cleavage of the Si–N bond of the silicon nitride cluster model Si(OH)3-NH2 by NH3 in aqueous solution, 3 further explicit waters, etchant at 1 mol/L, associative path by r2SCAN-D4/SMD//B3LYP-D4 (remark: this method missed its lab check) => Gibbs free energy of association of the separated reactants into the reactant complex at 25 °C 5.3 kJ mol⁻¹, ΔG‡(TS1) vs. separated reactants (Si–N formation, 25 °C) 41.6 kJ mol⁻¹, Gibbs free energy of the intermediate (adduct) relative to the separated reactants at 25 °C 24.5 kJ mol⁻¹, ΔG(isolated reactants → transition state 2) for cleavage of the Si–N bond at 25 °C 42.2 kJ mol⁻¹, ΔG_PC relative to isolated reactants (T = 25 °C) -6.0 kJ mol⁻¹